First-principles data

crystal	system	theory	remark	result
initially adsorbate-free 4H-SiC(11-20) bearing 0.9 adsorbed HCl per nm²	A = 1.07 nm² per surface cell	r²SCAN+rVV10	from a provisional projection	mean H-C ICOHP (added H bonded to 1 C) -7.93 eV; mean H-C bond order ICOBI (added H bonded to 1 C) 0.89
aqueous Ti-O scission with HF as the etching species (Ti(OH)₃-OTi(OH)₃ cluster for TiO₂)	3 additional explicit water molecules, 1 M etchant, pathway in which the metal first binds the incoming group	LC-ωPBE-D3(BJ)/SMD//B3LYP-D4	this method missed its lab check; the metal has fewer neighbors than in many solids, so may react far more easily than its film; the metal may hold too few waters; ωB97M-V's barriers on metals are below measured ones; forms with a further bridge, which can be much lower, were left out	Gibbs energy barrier at 25 °C (largest rise from the reactants or any minimum reached first) 37.3 kJ/mol; log10 of the Eyring rate per bond in s⁻¹ (25 °C, 1 mol/L of etchant) 6.3
surface reaction of adsorbed WOCl₄ with adsorbed H, giving adsorbed WOCl₃ and HCl, on Si-terminated tetragonal WSi₂(112) carrying 7.2 pre-adsorbed H per nm²	lateral cell area: 1.24 nm²	r²SCAN+rVV10//rev-vdW-DF2	the same calculation in rev-vdW-DF2 missed its lab check on clean surfaces' barriers; the layer rearranges into a higher form than its reference, and a lower one may exist; the barrier may be too high, as the path starts above the reactants' lowest state; the barrier may be too low, as DFT didn't follow the whole path; DFT didn't follow the whole path; further bonds break past the saddle	activation barrier from the separately adsorbed reactants 2.21 eV
OH⁻ attack with Si–N bond breaking at the SiF₂-NH site of a SiF₂NH(SiH₂NH) ring cluster representing silicon nitride in aqueous medium	3 additional explicit water molecules, 1 M etchant, associative pathway, not the lowest path found	LC-ωPBE-D3(BJ)/SMD//B3LYP-D4	this method missed its lab check; ωB97M-V's Si-N barriers are far below those from measured etch rates	Gibbs energy barrier at 25 °C (largest rise from the reactants or any minimum reached first) 46.9 kJ/mol
fcc Ir Σ9 (114)[1-10] symmetrical tilt grain boundary containing N	solute coverage of 0.8 nm⁻²	PBEsol	the same calculation in r2SCAN missed its lab check; a lower structure may exist	segregation energy from its most stable site in bulk Ir (negative if bound) (most stable site) -1.75 eV
polar Pca2₁ Hf₀.₅Zr₀.₅O₂ containing Lu on 6.25% of cation sites together with compensating O-site vacancies on 1.56% of O sites	(001) layer under equibiaxial strain of +2%, one Hf₁₅Zr₁₅Lu₂O₆₃ special quasi-random cell, domain-wall-free switching through Pbcm with oxygen displaced across the cation layers	r2SCAN	not checked against measurements	switching barrier 172.6 meV per formula unit; energy of the reversed state relative to the start, with the dopants left in place 3.9 meV per formula unit; spontaneous polarization (half the charge switched along c) 70.8 μC/cm²
CFO(ads) on O-precovered Ru(0001) with an O areal density of 9.8 × 10^14 cm⁻²	lateral cell area: 1.02 nm²	rev-vdW-DF2	this method missed its lab check on clean surfaces; an adsorbed state may be short-lived	change in adsorption energy from the clean surface (positive if weaker) 0.58 eV
Al-on-Si substitutional center near the interface of SiO₂ with the polar basal planes of 4H-SiC	0.6 Å into 4H-SiC from interface 1, the Si face (0001) against SiO₂, site bonded to 3 C + 1 O	r2SCAN	one site in one model; shallow levels aren't counted	stable charge with the Fermi level at the VBM of 4H-SiC 0.00 e; stable charge with the Fermi level at the CBM of 4H-SiC -1 e